First-principles data

Q: What does DD-RSH-CAM give for interstitial K in antifluorite K2PtCl6 (space group Fm-3m) (remark: further charges may be stable)?
A: The E(+/0) - E_VBM is 3.72 eV and the E_CBM - E(+/0) is 1.00 eV.

Q: What does DD-RSH-CAM give for Li on Mg's site in MgHg2CdTe4 (space group I-42m) (remark: further charges may be stable)?
A: The E(+/−) - E_VBM is 0.19 eV and the E_CBM - E(+/−) is 1.23 eV.

Task: estimate the DD-RSH-CAM result for a selenium monovacancy in Zn2TeSe (space group R3m, rhombohedral).
Answer: E(2+/0) - E_VBM 0.84 eV and E_CBM - E(2+/0) 1.16 eV

Task: estimate the HSE06 result for a defect pair of an oxygen interstitial defect and a nitrogen interstitial defect in 4H-carborundum (remark: N_i–O_i can rearrange into a lower defect; the host may rearrange around N_i–O_i(+1)).
Answer: E(2+/+) - E_VBM 0.41 eV, E_CBM - E(2+/+) 2.73 eV, E(+/−) - E_VBM 1.61 eV and E_CBM - E(+/−) 1.53 eV

Task: estimate the HSE06 result for substitutional tin on the indium site in AgZn2InTe4 (space group I-42m, tetragonal).
Answer: E(+/0) - E_VBM 1.13 eV, E_CBM - E(+/0) 0.40 eV, E(0/−) - E_VBM 1.42 eV and E_CBM - E(0/−) 0.11 eV

Q: What does HSE06 give for Al on Si's site in Be2GeSiAs4 (space group I-4)?
A: The E(0/−) - E_VBM is 0.04 eV and the E_CBM - E(0/−) is 1.21 eV.

Task: estimate the r2SCAN with HSE06 band edges result for La on Ca's site in Ca2HfZrO6 (space group P21/c) (remark: further charges may be stable).
Answer: E(+/0) - E_VBM 5.30 eV and E_CBM - E(+/0) 0.56 eV

Task: estimate the HSE06 result for Cu on In's site in Cu2InAlS4 (space group I-4).
Answer: E(0/−) - E_VBM 0.43 eV, E_CBM - E(0/−) 1.64 eV, E(−/2−) - E_VBM 1.23 eV and E_CBM - E(−/2−) 0.84 eV

Task: estimate the r2SCAN with HSE06 band edges result for substitutional fluorine on the oxygen site in La2ZnPdO6 (space group P21/c, monoclinic) (at (0.34, 0.21, 0.05) on a 4e lattice site).
Answer: E(+/0) - E_VBM 2.14 eV, E_CBM - E(+/0) 0.80 eV, E(0/−) - E_VBM 2.84 eV and E_CBM - E(0/−) 0.10 eV

Task: estimate the HSE06 result for B on Al's site next to Li on Al's site in wurtzite AlN (space group P63mc).
Answer: E(0/−) - E_VBM 1.17 eV, E_CBM - E(0/−) 4.43 eV, E(−/2−) - E_VBM 2.08 eV and E_CBM - E(−/2−) 3.52 eV

Q: What does r2SCAN with HSE06 band edges give for substitutional oxygen on the fluorine site in α-calcium pentafluoroaluminate (at (0, 0.06, 0.25) on a 4e lattice site)?
A: The E(+/0) - E_VBM is 1.18 eV, the E_CBM - E(+/0) is 8.45 eV, the E(0/−) - E_VBM is 4.08 eV and the E_CBM - E(0/−) is 5.55 eV.

Q: What does PBE0 give for O on F's site in CaF2 (space group Fm-3m) (remark: the host may rearrange around O_F(+1))?
A: The E(+/0) - E_VBM is 2.58 eV.

Task: estimate the r2SCAN with HSE06 band edges result for a sodium monovacancy in Na2UO2(P2O7) (space group Pna21, orthorhombic) (Wyck. 4a, frac. coords. 0.03 0.02 0) (remark: further charges may be stable).
Answer: E(0/−) - E_VBM 1.54 eV and E_CBM - E(0/−) 2.77 eV

Q: What does HSE06 give for interstitial H in CdZn4Se5 (space group R3m)?
A: The E(+/−) - E_VBM is 1.45 eV and the E_CBM - E(+/−) is 0.45 eV.

Q: What does r2SCAN give for a defect pair of a fluorine interstitial defect and a substitutional carbon dopant in germanium?
A: The E(+/−) - E_VBM is 0.04 eV.

Task: estimate the HSE06 result for substitutional sulfur on the fluorine site in Mg2(SeO3)F2 (space group Pnma, orthorhombic).
Answer: E(0/−) - E_VBM 3.21 eV and E_CBM - E(0/−) 3.60 eV